Calculated properties

gas-phase dissociation TiH2F⁺ (rearranged) → TiH2⁺ (rearranged) + F by ωB97M-V//ωB97X-D3(BJ) (remark: not checked against measurements; unsure, as CCSD(T) disagrees) => reaction energy for dissociation at 0 K 5.66 eV
H₂S adsorbate on a clean ZrN(100) substrate, coverage 0.73 × 10¹⁴ cm⁻², molecular state by rev-vdW-DF2 (remark: the program warned about an electronic state; at best metastable, as a reacted form is lower in r2SCAN+rVV10) => shortest interfacial S-Zr bond, adsorbate S to substrate Zr 2.83 Å
bare Cu(111) versus methylated amorphous SiO2 (a model of SiOCH), with 2.8 Si-CH3 and 1.4 OH per nm², initial uptake of SiH2I2 after the inhibitor (dimethylamino)trimethylsilane (100 Pa; a full layer wherever it stays), precursor at 10 Pa by transition-state theory on r2SCAN+rVV10 (no better than guessing on published processes) (remark: this method missed its lab check on sticking probabilities; first steps on ideal surfaces, not a film's selectivity; one patch of a glass that a learned potential made; the slab may have a lower form; this approach missed its lab check on selectivity; uptake on Cu(111) may be too high; uptake on SiOCH may be too low) => log10 of the relative uptake rate on Cu(111) versus SiOCH at 250 °C 13.8, log10 of the relative uptake rate on Cu(111) versus SiOCH at 400 °C 11.8, log10 of the relative uptake rate on Cu(111) versus SiOCH at 550 °C 10.5
bare Ru(0001), reaction Ru(chd)(CO)3 → C9H7O3Ru* + H* (by C-H scission; Ru(chd)(CO)3 = tricarbonyl(1,3-cyclohexadiene)ruthenium) at a full inhibitor layer of acetic acid (bound by AcOH → C2H3O2* + ½ H2; 7.6 per nm²), less one molecule per cell,, 1.57 nm² cell by optB88-vdW//r2SCAN+rVV10 (remark: not checked against measurements; a product has no bond to the surface, and might desorb) => ΔEr for forming the adsorbed products from the non-interacting reactants 0.36 eV
hafnium(IV) silicate [No. 141], V_{Si}, charge 0, spin 1, about C1 symmetry, nucleus: O with 2 Hf at 1.97 Å, 2.38 Å from the atom with the most spin by PBEsol on HSE06 geometries (remark: a lower, rearranged state exists; the state is in doubt) => ¹⁷O A_iso -10.3 MHz, anisotropic part b of the ¹⁷O hyperfine interaction (A∥ = a_iso + 2b) -6.52 MHz, nuclear quadrupole coupling constant of ¹⁷O -1.11 MHz, integrated spin magnetization in the atom's Voronoi volume 0.094 electrons
reactant complex (RC) for the insertion reaction SiH(CH₃)₃ + SiH₂ → CH₃SiH₂SiH(CH₃)CH₃ in the gas phase, S = 0 by ωB97M-V//ωB97X-D3(BJ) (remark: not checked against measurements) => H(298 K) − ΣH(free reactants, 298 K) -65.2 kJ/mol
zb-Al₀.₆₇Sc₀.₃₃N:In with In on 4.17% of cation sites, cell and ions relaxed to zero stress, single Al₃₀Sc₁₆In₂N₄₈ SQS cell by HSE06 on r2SCAN+rVV10 geometries (remark: not checked against measurements) => energy relative to the wurtzite-type (B4) structure 103.5 meV per formula unit
transition state for diffusion of B into the Si-terminated C54-TiSi2(111) surface, axes a < b < c, 1.5 B atoms/nm², between its most stable site up to 2.15 Å deep and that 2.15 to 4.3 Å deep by rev-vdW-DF2 (remark: the clean surface is partly reconstructed) => largest host-lattice atomic displacement u_max 0.64 Å, host-lattice strain energy 1.41 eV
4H-carborundum [No. 186], Cl_{C}-C_{Si} associate, 4H polytype, charge +3, Cs symmetry, local vibrational mode: the 4th highest of 4, mostly of atoms other than the defect's C, in a phonon gap by r2SCAN => E_kin(atom)/E_kin(mode) for one C at 1.52 Å from the defect C 0.47, E_kin(atom)/E_kin(mode) for one C at 1.53 Å from the defect C 0.22, E_kin(atom)/E_kin(mode) for one C at 1.54 Å from the defect C 0.05
an isolated pair of neutral F and La atoms, lowest electronic state found, head-on collision, by centre-of-mass energy by scalar-relativistic r2SCAN (remark: not checked against measurements; the basis may hold a barely bound electron too tightly) => r_min at 3000 eV 0.3267 Å
α-aluminium oxide [No. 167], P_{Al}, total spin moment of 0 μB in the 0 charge state and 1 μB in the -1 charge state by r2SCAN (remark: from an extrapolated curve; such barriers missed their lab check, and real ones can be far lower) => ΔEb for electron capture, q = 0 (classical, from potential energy curves along the configuration coordinate) 0.17 eV, Marcus activation energy for electron capture by the defect in charge state 0 0.07 eV
slab model of the antipolar orthorhombic Pbca HfO₂ (010) surface (free-standing, 6 cation layers), hkl for a 10.0 × 5.2 × 5.0 Å cell, ε_biax = +3%, bare by r2SCAN+rVV10 (remark: this method missed its lab check) => cation interlayer relaxation Δd_1,2 vs. bulk (counted from the surface inward, top and bottom averaged) -1.3 %, cation interlayer relaxation Δd_2,3 vs. bulk (counted from the surface inward, top and bottom averaged) 3.4 %, cation interlayer relaxation Δd_3,4 vs. bulk (counted from the surface inward, top and bottom averaged) -0.4 %